compound & space group & case & theory & average outward movement of the atoms coordinating the defect site [Å] & maximum atomic displacement in the host lattice [Å] \\
\hline
ordered Cd0.2Zn0.8S0.2Se0.8 & Cm & neutral Zn vacancy (VZn) (site 2 of 4), 30-atom host supercell & GGA-PBEsol & -0.142 & 0.153 \\
SmSI-type hafnium chloronitride & - & neutral Cl vacancy (VCl), 24-atom host supercell & PBE+D3(BJ) & 0.001 & 0.069 \\
CoNiGe2 & Pmn21 & neutral antisite Ni on the Co sublattice (NiCo), 32-atom host supercell & GGA-PBE & 0.015 & 0.108 \\
ordered Si0.5Sn0.5 & Imm2 & neutral Si vacancy (VSi) (site 3 of 3), 30-atom host supercell & r²SCAN & -0.459 & 1.980 \\
Fe3AlH & Pm-3m & neutral antisite Al on the Fe sublattice (AlFe), 40-atom host supercell & GGA-PBEsol & 0.156 & 0.156 \\
ordered Mg0.5Zn0.5O & P-4m2 & neutral Mg vacancy (VMg), 32-atom host supercell & GGA-PBE & 0.232 & 0.237 \\
Sc2GaAlO6 & R3 & neutral Ga-on-Al antisite, 40-atom cell & GGA-PBEsol & 0.055 & 0.063 \\
Ge2InSbTe5 & P3m1 & neutral Sb vacancy (VSb), 36-atom host supercell & r²SCAN+rVV10 & -0.058 & 0.391 \\
ordered Zn1.5Cd0.5SnO4 & Pm & neutral Zn vacancy (VZn) (site 1 of 3), 28-atom host supercell & GGA-PBEsol & 0.080 & 1.792 \\
ordered Si0.5Ge2.5N4 & Cc & neutral Ge vacancy (VGe) (site 3 of 5), 28-atom host supercell & GGA-PBEsol & 0.088 & 0.287 \\
Ga4AlPAs4 & P1 & neutral As vacancy (site 3 of 4), 30-atom cell & GGA-PBE & -0.248 & 0.437 \\
Ti2TaWN2 & P4mm & neutral N vacancy (VN) (next to 4 Ta, 1 Ti and 1 W), 24-atom host supercell & GGA-PBEsol & -0.089 & 0.412 \\
ordered Ga0.5Al0.5Sb & P3m1 & neutral antisite Ga on the Al sublattice (GaAl) (site 3 of 3), 36-atom host supercell & GGA-PBEsol & -0.016 & 0.016 \\
Hg3S2Te & P3m1 & neutral antisite Hg on the Te sublattice (HgTe), 24-atom host supercell & GGA-PBEsol & 0.094 & 0.189 \\
ordered In0.75Ga0.25As0.5Sb0.5 & P-4m2 & neutral Sb vacancy (VSb), 32-atom host supercell & GGA-PBE & -0.137 & 0.539 \\
In3Ga2AlN6 & P3m1 & neutral In-on-Ga antisite (site 2 of 2), 36-atom cell & GGA-PBEsol & 0.159 & 0.161 \\